Crystal  Symmetry  Functional  Remark  D(E) averaged from about 0.4 eV below to about 0.4 eV above E_F [states/eV per atom]  Degree of spin polarisation around E_F [%]
Cs2CrFeCl6  C2/m  DFT-PBEsol  doubtful  0.532  -14.92